DFT results

Formula  Theory  Remark  Density [g/cm³]  Young's modulus [GPa]  Mean coordination of the cations  Mean bond length [Å]  Formation energy [eV/atom]
amorphous SnO2-WO3-ZnO (16 mol% WO3 and 13 mol% ZnO, balance SnO2)  r²SCAN+rVV10  a learned potential made the glass  6.573  107  5.60  2.026  -1.82